Simulation summary

C14 Os2Hf(10-10), d_slab = 13.5 Å by PBEsol (remark: doubtful: it includes the strain energy of another functional's geometry) → γ_surf 3.37 J m-2
Sb4Se3Te3 in Cm, #8, free-standing 2D crystal, 1-layer by LDA (remark: doubtful) → electron affinity χ 5.00 eV
Ge3H, sheet, with F for the outermost H by PBE+D3(BJ) → ionization potential (IP) 7.25 eV
Si4Ge3Sn in Pm, #6, +0.75% biaxial strain in the (100) plane, indexed on the ordered cell by PBE → a-axis lattice constant 6.616 Å, b 4.044 Å, unit cell dimension c 7.035 Å
TiPtSe2Te2 in Pm, sheet, 1 layer by r2SCAN+D3(BJ) (remark: doubtful) → work function Φ 4.99 eV
zinc-blende indium monoarsenide in F-43m, #216, gallium dopant on an indium site (Ga_In), 1 out of 16 by PBE (remark: doubtful: it includes the strain energy of another functional's geometry) → energy of substitution -0.09 eV
VGaC2 in P6_3mc, #186 by PBEsol → volume per atom 12.0 Å^3/atom
W3Ti2(100) in C2/m, #12, d_slab = 12.9 Å by PBE (remark: doubtful: it includes the strain energy of another functional's geometry) → γ_surf 3.36 J m-2
monoclinic cobalt monogermanide in C2/m, #12 by LDA → DOS within ~0.2 eV of E_F 0.567 states/eV per atom
YLaH6O6 in P-6, #174, neutral lithium interstitial (Li_i), pure-element reservoirs, 28-atom supercell by PBE (remark: doubtful: it includes the strain energy of another functional's geometry) → formation energy 0.72 eV
Ta5As4(110) in I4/m, #87, d_slab = 13.8 Å by PET-OMat-S (machine-learned potential) → γ_surf 0.87 J m-2
AgLi in P4/mmm, #123 by revPBE (remark: doubtful: the cell and its end members may not have kept one structure) → alloy formation energy referenced to the Fm-3m phases of lithium and silver -223.1 meV atom⁻¹
Y2ScAlO6 in R-3, (11-20) surface, 8.2 Å film by LDA → electron affinity χ 2.84 eV
CuSb2GaSe5 in P3m1, #156 by LDA → DOS within ~0.2 eV of E_F 0.197 states/eV per atom
gray tin (elemental tin), (001)-oriented surface, slab thickness 19.9 Å, H-passivated by PBE → work function Φ 4.60 eV
CsCl-type rubidium chloride(110), d_slab = 8.2 Å by PBEsol+D3 → ionization potential (IP) 5.08 eV
MoZrN2 in P-6, #174, neutral molybdenum-site vacancy (V_Mo) (site 2 of 3), pure-element reservoirs, 36-atom supercell by PBE → formation energy 4.03 eV
In2Li in P-3m1, #164, gallium dopant on a lithium site (Ga_Li), 11.1% Ga substitution by PBE → a-axis lattice constant 3.375 Å, unit cell dimension c 7.144 Å, ⟨d_NN⟩ (dopant site, 12-fold coordination) 3.170 Å, per-atom volume change ΔV/V_0 0.810 %
HfSiC2, (11-20) film, about 10 Å thick (on the ordered crystal's own axes), with V for the outermost Hf by vdW-DF-cx → net magnetization 0.07 μ_B/atom
ScRbO2(11-20) in P6_3/mmc, #194, d_slab = 8.2 Å by PBE → ionization potential (IP) 2.87 eV
In2NAs(100) in Pmn2_1, #31, d_slab = 3.9 Å by HSE06 → computed E_g^dir 2.444 eV
2H-tungsten(IV) sulfide, free-standing 2D crystal, 5 layers thick by rev-vdW-DF2 → cleavage energy E_cl 0.39 J m-2
ZrV2N3 in P-3m1, (10-10) surface, 10.5 Å film by PBEsol → work function Φ 4.35 eV
alpha-cristobalite silicon(IV) oxide(001) in P4_12_12, #92, d_slab = 12.4 Å by PBE → mean distance to the closest neighbouring atom 1.604 Å, z_max − z_min of the slab's atomic positions 11.68 Å, minimum interatomic distance 1.527 Å